crystal & symmetry & theory & net magnetic moment [μB/atom] \\
\hline
TaSc6O12 & No. 148 & r2SCAN & 0.05 \\
MgZrFe4 & F-43m & r2SCAN & 1.33 \\
AgGdPbTe3 & No. 11 & r2SCAN+rVV10 & 0.00 \\
Rh6FeTa & No. 123 & r2SCAN & 0.49 \\
RuY2O6 & No. 14 & r2SCAN & 0.00 \\
Co5La12Ge & No. 71 & r2SCAN & 0.00 \\
RhTlKF6 & No. 149 & r2SCAN & 0.00 \\
SnCu2Ni5 & No. 139 & r2SCAN & 0.07 \\
GaPt12Pd3 & No. 123 & r2SCAN & 0.00 \\
VPa2O6 & No. 58 & r2SCAN & 0.33 \\
PuKCs2Cl6 & No. 14 & r2SCAN+rVV10 & 0.00 \\
MgCr3S6O24 & No. 146 & r2SCAN+U & 0.24 \\
CsFeMo2O8 & P-3m1 & r2SCAN+U & 0.00 \\
Mn2AgS4 & No. 10 & r2SCAN & 1.00 \\
MoMgSc2 & No. 47 & r2SCAN & 0.00 \\
Hg2NaK3F9 & No. 164 & r2SCAN & 0.07 \\